Computed values

HSE06 on r2SCAN geometries predicts that a Ga atom (bonded to 5 O; 3.41 Å from the defect) at interstitial H (charge -1; as a hydroxyl; nearest metals Ga at 2.4 Å, Ga at 2.7 Å, In at 2.7 Å, Ga at 2.8 Å and In at 3.2 Å) in amorphous ternary oxide containing indium and gallium in a mole ratio of 1 to 5 (remark: such values missed their lab check; a learned potential made the glass; it may ionize in a larger cell; metals trap two of the electrons, and in HSE06 such forms are almost never as stable as charge +1) has a quadrupole coupling C_Q of ⁷¹Ga of 23.6 MHz.
LAK on r2SCAN geometries gives a Ga atom (bonded to 4 O at 1.84 to 1.88 Å) in amorphous InGaZnO_x (In/Ga/Zn molar ratio 1/4/1) (quenched structure 6, no defects) (remark: such values missed their lab check; a learned potential made the glass) a quadrupole coupling C_Q of ⁷¹Ga of -8.9 MHz.
LAK on r2SCAN geometries gives a Ga atom (bonded to 4 O; 3.75 Å from the defect) at interstitial H (charge -1; as H on metal; nearest metals Zn at 1.6 Å, Zn at 2.2 Å, Zn at 2.4 Å, Zn at 2.8 Å and Ga at 2.8 Å) in amorphous ternary oxide containing gallium and zinc in a mole ratio of 1 to 1 (remark: such values missed their lab check; a learned potential made the glass; usually not the lowest form at this charge; includes a lasting rearrangement of the glass) a quadrupole coupling C_Q of ⁷¹Ga of -35.1 MHz.
r2SCAN with semicore states predicts that a Ga atom (bonded to 4 O at 1.86 to 1.90 Å) in amorphous InGaZnO_x (In/Ga/Zn molar ratio 5/1/3) (quenched structure 6, no defects) (remark: such values missed their lab check; a learned potential made the glass) has a quadrupole coupling C_Q of ⁷¹Ga of 20.1 MHz.
r2SCAN predicts that a Ga atom (bonded to 4 O; 2.96 Å from the defect) at an O vacancy with one H 3.5 Å away (charge -1; as H on metal; the missing O was bonded to 3 In and 1 Ga; the metals nearest to the vacant site are In at 1.6 Å, In at 1.8 Å, In at 2.2 Å, Zn at 3.5 Å and Ga at 3.6 Å) in am-InGaZnO4 (remark: such values missed their lab check; a learned potential made the glass; metals trap two of the electrons, and in HSE06 such forms are almost never as stable as charge +1) has a quadrupole coupling C_Q of ⁷¹Ga of 21.1 MHz and a field-gradient asymmetry η of 0.44.
LAK on r2SCAN geometries predicts that a Ga atom (with a share of the trapped electrons; neighbours O at 1.83, 1.90 and 1.91 Å; nearest metal Ga at 2.48 Å; 1.43 Å from the defect) at an O vacancy (charge 0; the missing O was bonded to 3 Ga; nearest metals Ga at 1.4 Å, Ga at 1.7 Å, Ga at 2.4 Å, Zn at 3.4 Å and Zn at 3.7 Å) in amorphous ternary oxide containing gallium and zinc in a mole ratio of 1 to 2 (remark: such values missed their lab check; a learned potential made the glass; includes a lasting rearrangement of the glass) has a quadrupole coupling C_Q of ⁷¹Ga of -26.1 MHz and a field-gradient asymmetry η of 0.54.
r2SCAN predicts that a Ga atom (with a share of the trapped electrons; neighbours O at 1.86, 1.90, 2.04 and 2.17 Å; nearest metal In at 2.71 Å; 1.86 Å from the defect) at an O vacancy with one H 2.8 Å away (charge -1; as H on metal; the missing O was bonded to 2 In and 2 Ga; the metals nearest to the vacant site are In at 1.8 Å, Ga at 1.9 Å, In at 2.2 Å, Ga at 2.5 Å and Ga at 3.6 Å) in amorphous ternary oxide containing indium and gallium in a mole ratio of 2 to 1 (remark: such values missed their lab check; a learned potential made the glass; metals trap two of the electrons, and in HSE06 such forms are almost never as stable as charge +1; includes a lasting rearrangement of the glass) has a quadrupole coupling C_Q of ⁷¹Ga of -18.1 MHz and a field-gradient asymmetry η of 0.80.
r2SCAN predicts that a Ga atom (neighbours O at 1.84, 1.86 and 1.89 Å; H at 1.58 Å; nearest metal Ga at 2.77 Å; 1.58 Å from the defect) at an O vacancy with one H 2.4 Å away (charge -1; as H on metal; the missing O was bonded to 2 Ga and 1 Zn; the metals nearest to the vacant site are Ga at 1.5 Å, Zn at 1.7 Å, Ga at 2.1 Å, Ga at 2.6 Å and Ga at 2.9 Å) in amorphous ternary oxide containing gallium and zinc in a mole ratio of 5 to 1 (remark: such values missed their lab check; a learned potential made the glass; metals trap two of the electrons) has a quadrupole coupling C_Q of ⁷¹Ga of 13.2 MHz and a field-gradient asymmetry η of 0.46.
r2SCAN gives a Ga atom (bonded to 5 O; to 4 O without the defect; 3.29 Å from the defect) at an O vacancy (charge +2; the missing O was bonded to 2 Ga and 1 Zn; nearest metals Ga at 1.9 Å, Ga at 2.0 Å, Zn at 2.0 Å, Zn at 3.2 Å and Ga at 3.3 Å) in amorphous ternary oxide containing gallium and zinc in a mole ratio of 2 to 1 (remark: such values missed their lab check; a learned potential made the glass; includes a lasting rearrangement of the glass) a quadrupole coupling C_Q of ⁷¹Ga of -10.9 MHz and a field-gradient asymmetry η of 0.80.
HSE06 on r2SCAN geometries predicts that a Ga atom (bonded to 4 O; 3.71 Å from the defect) at an O vacancy (charge 0; the missing O was bonded to 2 In and 2 Zn; nearest metals Zn at 1.4 Å, In at 1.8 Å, Zn at 2.3 Å, In at 3.1 Å and Zn at 3.2 Å) in amorphous InGaZnO_x (In/Ga/Zn molar ratio 1/3/2) (remark: such values missed their lab check; a learned potential made the glass) has a quadrupole coupling C_Q of ⁷¹Ga of 6.0 MHz.
r2SCAN predicts that a Ga atom (bonded to 5 O; 2.59 Å from the defect) at interstitial H (charge -1; as a hydroxyl; nearest metals Ga at 2.4 Å, Ga at 2.4 Å, Ga at 2.6 Å, Ga at 2.6 Å and Ga at 2.6 Å) in am-Ga2O3 (remark: such values missed their lab check; a learned potential made the glass; metals trap two of the electrons; includes a lasting rearrangement of the glass) has a quadrupole coupling C_Q of ⁷¹Ga of 14.7 MHz and a field-gradient asymmetry η of 0.77.
HSE06 on r2SCAN geometries predicts that a Ga atom (bonded to 4 O; 3.72 Å from the defect) at an O vacancy holding one H (charge +1; as H on metal; the missing O was bonded to 2 In and 1 Ga; nearest metals Ga at 1.7 Å, In at 2.1 Å, In at 2.3 Å, Ga at 3.4 Å and Ga at 3.5 Å) in amorphous In-Ga oxide (In:Ga = 1:2) (remark: such values missed their lab check; a learned potential made the glass) has a quadrupole coupling C_Q of ⁷¹Ga of 22.6 MHz.
LAK on r2SCAN geometries gives a Ga atom (bonded to 5 O; 3.74 Å from the defect) at interstitial H (charge -1; as H on metal; nearest metals Ga at 1.6 Å, Ga at 2.7 Å, Zn at 2.7 Å, Zn at 3.0 Å and Zn at 3.3 Å) in amorphous InGaZnO_x (In/Ga/Zn molar ratio 1/2/1) (remark: such values missed their lab check; a learned potential made the glass; usually not the lowest form at this charge) a quadrupole coupling C_Q of ⁷¹Ga of 17.7 MHz.
r2SCAN gives a Ga atom (bonded to 4 O; 2.60 Å from the defect) at interstitial H (charge -1; as a hydroxyl; nearest metals Zn at 2.3 Å, Zn at 2.4 Å, Ga at 2.6 Å, Zn at 2.6 Å and In at 3.0 Å) in amorphous In-Ga-Zn oxide (In:Ga:Zn = 1:3:6) (remark: such values missed their lab check; a learned potential made the glass; metals trap two of the electrons, and in HSE06 such forms are almost never as stable as charge +1; includes a lasting rearrangement of the glass) a quadrupole coupling C_Q of ⁷¹Ga of 13.8 MHz and a field-gradient asymmetry η of 0.86.
LAK on r2SCAN geometries predicts that a Ga atom (bonded to 5 O; 3.98 Å from the defect) at an O vacancy (charge +2; the missing O was bonded to 1 In, 1 Ga and 1 Zn; nearest metals Zn at 2.3 Å, In at 2.4 Å, Ga at 2.6 Å, In at 3.0 Å and In at 3.2 Å) in amorphous InGaZnO_x (In/Ga/Zn molar ratio 2/3/1) (remark: such values missed their lab check; a learned potential made the glass; includes a lasting rearrangement of the glass) has a quadrupole coupling C_Q of ⁷¹Ga of 9.2 MHz.
HSE06 on r2SCAN geometries predicts that a Ga atom (bonded to 4 O; 3.78 Å from the defect) at an O vacancy holding one H (charge +1; as H on metal; the missing O was bonded to 1 In and 2 Zn; nearest metals Zn at 1.7 Å, Zn at 1.7 Å, Zn at 2.8 Å, In at 3.0 Å and In at 3.3 Å) in amorphous InGaZnO_x (In/Ga/Zn molar ratio 1/1/4) (remark: such values missed their lab check; a learned potential made the glass; includes a lasting rearrangement of the glass) has a quadrupole coupling C_Q of ⁷¹Ga of 17.5 MHz.